A substitutional Ga impurity at the Cd site (Ga_Cd) (site 4 of 7) in ZnCd₇S₂Se₆ in Pm (1 in every 14 substituted) was studied in DFT (r2SCAN), where its lattice constant a equals 7.390 Å, its lattice constant b equals 4.236 Å, its lattice constant c equals 14.04 Å, its mean distance from the doped site to its 4 nearest neighbours equals 2.551 Å and its change in volume per atom equals -0.255 %. A neutral Hf vacancy defect (Vac_Hf) (site 3 of 4) in Hf₂Se₃Te in P3m1 (supercell of 36 atoms) was studied in vdW-DF-C09, where its density of states within about 0.4 eV of the Fermi level equals 0.138 states/eV per atom. SbS₂ in C2/m was studied in r2SCAN+D3(BJ), where its lattice constant a equals 15.28 Å, its lattice constant b equals 3.905 Å and its lattice constant c equals 11.59 Å. Within DFT (r2SCAN), neutral Ga on the As site (Ga_As) (site 4 of 4) in Al₃GaAs₄ in P3m1 (32-atom cell, chemical potentials of the pure elements) (remark: doubtful) is found to have a formation energy of 3.1 eV. Within HSE12, a substitutional As impurity at the Se site (As_Se) (next to 1 Cd and 3 Mg) in Cd₃Mg₂SSe₄ in Imm2 (1 in every 12 substituted) is found to have a calculated gap between filled and empty levels of 1.362 eV, a net spin moment of the cell of 1 μB and a largest spin moment on one atom of 0.446 μB. NiPd₂Co₂Fe₅ in P4/mmm was studied in hybrid DFT (HSE06), where its density of states within about 0.4 eV of the Fermi level equals 0.404 states/eV per atom, its spin polarisation near the Fermi level equals -45.29 % and its largest spin moment on one atom equals 3.579 μB. Within v2-sregTM, the (100) surface plane of SnV₅ in Cmmm (t_film = 6.5 Å) is found to have a density of states within about 0.2 eV of the Fermi level of 1.285 states/eV per atom. The (001) surface plane of iron in Fm-3m (t_film = 3.4 Å) was studied in DFT (r2SCAN), where its density of states within about 0.2 eV of the Fermi level equals 0.763 states/eV per atom and its spin polarisation near the Fermi level equals -65.65 %. Within hybrid DFT (HSE06), BiAgAuSe₃ in P2₁/m is found to have a density of states within about 0.4 eV of the Fermi level of 0.337 states/eV per atom. Within hybrid DFT (HSE06), InBaP in P4/nmm is found to have a density of states within about 0.2 eV of the Fermi level of 0.176 states/eV per atom. A substitutional K impurity at the Ca site (K_Ca) in powellite (calcium molybdate) (1 in every 4 substituted) was studied in DFT (LDA), where its net spin moment of the cell equals 0.919 μB and its largest spin moment on one atom equals 0.089 μB. The (11-20) surface plane of Al₂NbHf₃C₂ in P3m1 (t_film = 6.4 Å) was studied in hybrid DFT (HSE06), where its work function equals 3.2 eV.